DFT results

According to HSE12s, a (001)-oriented surface of Co6Fe5Si (Immm) (film thickness 5.9 Å) (remark: doubtful: it includes the strain energy of another functional's geometry) has a surface energy of 2.71 J/m².
At the r²SCAN level, a (11-20)-oriented surface of CdSe4TeZn4 (R3m) (film thickness 4.1 Å) shows an ionization potential of 5.98 eV.
According to r²SCAN, a (101)-oriented surface of SbTi3 (I4/mcm) (film thickness 11.6 Å) has a work function of 3.66 eV.
According to GGA-PBEsol, Co4Ni (I4/mmm) has a volume of 10.4 Å³ per atom.
At the r2SCAN+rVV10 level, a neutral Ar interstitial in Li3ClI2 (Imm2) (30-atom cell) shows a calculated widest gap near the Fermi level of 4.793 eV and a calculated gap between filled and empty levels of 4.793 eV.
At the PBEsol+SOC level, corundum-type In2O3 (R-3c) shows a calculated widest gap near the Fermi level of 1.117 eV and a calculated gap between filled and empty levels of 1.117 eV. Experiment gives it an optical gap of 3.7 eV (corundum (α)).
At the rMS-RPBEl level, ordered In0.2Al0.8P (I-4) shows a hole mass (harmonic mean over directions) of 0.353 m_e.
According to r²SCAN, Au substituting for Pb (6-fold site) in PbS (P21/m) (1 in 16) has a substitution energy of 2.10 eV.
At the r²SCAN level, CoIr2Ni (I-4m2) shows a bulk modulus of 319 GPa.
At the GGA-PBEsol level, a (11-20)-oriented surface of HfN2Y (R-3m) (film thickness 6.5 Å) shows a surface energy of 2.66 J/m².
At the GGA-PBEsol level, a thin (100)-oriented layer of B2CoMo2 (about 11 Å thick, with rhodium in place of the outermost cobalt) shows a mean distance to the nearest neighbour of 2.064 Å, a height between the outermost atoms of 9.749 Å and a distance from a replaced site to the nearest atom of the rest of the film of 2.140 Å.
At the GGA-PBEsol level, neutral V_Zr in Ru2ScZr (Fm-3m) (relative to the pure elements, supercell of 32 atoms) shows a defect formation energy of 5.73 eV.